## Y2C, (11-20) film, about 7 Å thick
r2SCAN+rVV10 results
near-Fermi-level density of states (DOS, window half-width ≈ 0.2 eV): 0.724 states/eV per atom

## CsCuCl$_{2}$Br (100) in Cmcm, 14.5 Å slab
DFT-PBEsol results
near-Fermi-level density of states (DOS, window half-width ≈ 0.2 eV): 0.671 states/eV per atom
spin polarization around the Fermi energy: -80.76 %
highest spin magnetic moment among all atomic sites: 0.526 μB

## WMoSi$_{4}$ (tungsten molybdenum silicide), (010)-oriented film, film thickness ca. 8 Å, Miller indices {001} in the underlying tetragonal lattice, As substitution at the outermost Si positions
DFT-PBEsol results
remark: doubtful
near-Fermi-level density of states (DOS, window half-width ≈ 0.2 eV): 0.756 states/eV per atom

## Ag2CuSn in P21/m
DFT-r2SCAN results
near-Fermi-level density of states (DOS, window half-width ≈ 0.2 eV): 0.243 states/eV per atom

## intermetallic TaCu (10$\bar{1}$0) in R$\bar{3}$m, 5.6 Å slab
DFT-PBEsol results
near-Fermi-level density of states (DOS, window half-width ≈ 0.2 eV): 0.879 states/eV per atom

## VW2, (001) film, about 13 Å thick ({110} on the underlying cubic axes)
DFT (LDA) results
near-Fermi-level density of states (DOS, window half-width ≈ 0.2 eV): 0.711 states/eV per atom

## HfSeTe in P3m1
DFT-PBEsol results
near-Fermi-level density of states (DOS, window half-width ≈ 0.2 eV): 0.233 states/eV per atom
avg. Fermi velocity v$_{F}$: 4.277 10⁵ m/s

## intermetallic Mn$_{2}$FeSn (100) in Ama2, 4.3 Å slab
DFT (LDA) results
near-Fermi-level density of states (DOS, window half-width ≈ 0.2 eV): 1.072 states/eV per atom
spin polarization around the Fermi energy: -50.99 %
highest spin magnetic moment among all atomic sites: 3.784 μB